Calculated properties

a CrHf4N5(10-17) slab (No. 166) was studied in r²SCAN, where its surface energy equals 1.77 J/m2.
AgMgGaTe3 (No. 8) was studied in r2SCAN+rVV10, where its calculated band gap equals 0.60 eV.
Within r2SCANh, scheelite-type yttrium vanadate is found to have a calculated band gap of 4.15 eV. In experiments on YVO4 (I41/amd), the band gap is 3.8 eV.
La2AlTe (Cmcm) was studied in r²SCAN, where its shear modulus equals 29 GPa and its Young's modulus equals 74 GPa.
Within HSE06, Ba3VO6 (Cmc21) is found to have a calculated band gap of 1.13 eV.
Within r²SCAN, an isolated Al solute atom in α-tungsten monoboride is found to have a heat of solution of Al of 0.43 eV, a heat of solution of Al at saturation of 0.64 eV and a change of volume by one atom of Al of -1.4 Å³.
Within BEEF-vdW against the same mixture relaxed again, Hf5Si4 (No. 92) (compare: mixture) is found to have an energy in BEEF-vdW above the mixture of its competing phases of 8 meV per atom.
RbYO2 (No. 166) was studied in r2SCAN+U ΔSCF, scaled to measurement, where its estimated energy of Ce³⁺'s lowest 4f-5d absorption equals 2.20 eV.
Within r²SCAN, AgCdInS3 (No. 4) is found to have a bulk modulus of 59 GPa.
Pd2Te (No. 36) was studied in r²SCAN, where its bulk modulus equals 119 GPa.
Within r²SCAN, CaHoCd4 (P6/mmm) (remark: 4f moments left out) is found to have a magnetic moment of 0.00 μB/atom.
BaSeO3 (barium selenite) (No. 11) was studied in r²SCAN, where its density equals 5.02 g/cm³, its energy above competing phases equals -139 meV/atom and its cohesive energy equals 4.68 eV/atom.
Within r²SCAN, the (31-2) surface of Hf4ZrC4 (C2/m) (slab: large) is found to have an adsorption energy of F by r2SCAN of -2.35 eV.
Within r2SCAN+rVV10, Rb2SiF6 (rubidium silicofluoride) (No. 225) is found to have a volume of 15.8 Å³/atom.
Within r²SCAN, the (211) surface of Y2Ru (I4/mcm) is found to have a surface energy of 0.93 J/m2.
The (310) surface of Zr3Ge2 (P4/mbm) was studied in r2SCAN+rVV10, where its surface energy equals 2.17 J/m2.
Within r²SCAN, the (13-41) surface of La3Au4 (R-3) is found to have a work function of 3.06 eV.
Within r2SCAN+rVV10, a neutral V_Pd center in PdSnSe3 (No. 12) is found to have a change of the net moment by a vacancy of 0.00 μB.
Within r2SCAN+rVV10, a TaNb3V4O20(010) slab (No. 6) is found to have a semilocal electron affinity of 6.44 eV and a semilocal ionisation energy of 8.82 eV.
A neutral V_O center in HoScO3 (holmium scandium oxide) (No. 62) was studied in r²SCAN (remark: 4f moments left out), where its change of the net moment by a vacancy equals 0.00 μB.
Within r²SCAN, a KCa7(O2)8(011) slab (No. 1) is found to have a surface energy of 0.59 J/m2.
Cu16Mg8RhGe7Te32 (No. 121) was studied in r2SCAN+rVV10, where its formation energy equals -0.30 eV/atom.
Within HSE06, CaMg28HgCr2O32 (No. 69) is found to have a density of 4.09 g/cm³ and an energy above competing phases of 129 meV/atom.
a Ti4NbC4(001) slab (No. 87) was studied in r²SCAN, where its adsorption energy of F by r2SCAN equals -2.099 eV.
a pyrite-type MgSe2(100) slab (No. 205) was studied in RPBE, where its adsorption energy of H by RPBE equals 0.86 eV.
Within HSE06, K5Na3Ta3Nb5O24 (No. 1) is found to have a calculated band gap of 3.56 eV.
Within r2SCAN+rVV10, a La3BiO(111) slab (No. 221) is found to have a work function of 3.23 eV.
a HoCo2Ge2(001) slab (No. 139) was studied in RPBE (remark: on the Ho side of (001), next to Ge and Ho), where its barrier to splitting gaseous H2 in RPBE equals 0.619 eV and its transition-state energy for splitting H2 in RPBE equals 0.62 eV.
ordered NaBr0.5Cl0.5 (No. 123) was studied in HSE06, where its calculated least direct gap equals 5.88 eV.
CaFe2O4-type CaCo2O4 was studied in r²SCAN, where its formation energy equals -1.91 eV/atom.
Within r2SCAN+U, perovskite GdVO3 is found to have a density of 7.38 g/cm³ and an energy above competing phases of -71 meV/atom. As measured, GdVO3 (Pnma) has a density of 7.41 g/cm³ (perovskite, from unit-cell volume).
Within the study of a defect (r2SCAN, against HSE06's band edges, with one trapped carrier's self-interaction removed), a B_Si center in Y2Si4CN6 (No. 14) is found to have a defect's formation energy in mid-gap, under the growth that favours it of 2.26 eV.